Formula, Space group, Case, Functional, Density of states within about 0.4 eV of the Fermi energy [states/eV per atom]
Cs2Os4O11N, P1, close pair, r2SCAN+SOC, 0.481
C54 TiSi2, Fddd, "Sb substituting for Si, under +2.4% of biaxial strain in the (001) plane, 25% Sb", DFT (PBE), 0.389